{"formula": "MgH2 (magnesium hydride)", "sg": "Cmce", "case": "(001) slab", "xc": "r²SCAN", "surface energy σ [J/m^2]": 0.03}
{"formula": "BaAgSb", "sg": "P63/mmc", "case": "(0001) slab", "xc": "r²SCAN", "surface energy σ [J/m^2]": 0.74}
{"formula": "CuHf4S8", "sg": "F-43m", "xc": "r2SCAN+rVV10", "bulk modulus [GPa]": 74}
{"formula": "ordered Ge0.125Si0.875O2", "sg": "Cmmm", "xc": "HSE06", "calculated VBM–CBM gap [eV]": 6.79}
{"formula": "LiHf3N4", "sg": "Pm-3m", "xc": "r²SCAN", "mass density [g/cm³]": 11.30, "energy relative to competing phases [meV/atom]": 43, "electronic DOS g(E_F) [per eV per atom]": 0.11}
{"formula": "Ti2AuN MAX phase", "xc": "the bands' velocities (r2SCAN, with PBEsol's spin-orbit correction)", "r2SCAN plasma frequency [eV]": 2.91}
{"formula": "LaBi2", "sg": "C2/m", "xc": "r2SCAN+rVV10", "calculated VBM–CBM gap [eV]": 0.00}
{"formula": "SrCaPbMoO6", "sg": "Pc", "xc": "r²SCAN", "E_f [eV/atom]": -2.52}